First-principles data

At the G0W0+BSE level, beta-tellurium(VI) oxide shows a n at 589 nm including e–h interaction of 2.077. According to G0W0+BSE, rhombohedral LaAlIn2O6 (space group R-3, #148) has a n at 589 nm including e–h interaction of 2.004. According to HSE06+BSE, trigonal ordered Mg0.5Zn0.5O (space group P3m1, #156) (+4.5% uniaxial strain along [0001], other dimensions held) has a n at 589 nm including e–h interaction of 2.005. At the HSE06+BSE level, Pb2AlNbO6 (space group Fm-3m) shows a n at 589 nm including e–h interaction of 2.735.